Calculated properties

At the SevenNet-0+D3(BJ) (machine-learned potential) level, La₄TeSe₃Cl₄ in Fmm2 (remark: doubtful: the cell and its end members may not have kept one structure) shows a mixing enthalpy with respect to Pmmn LaSeCl and Pmmn LaTeCl of 17.31 meV/atom.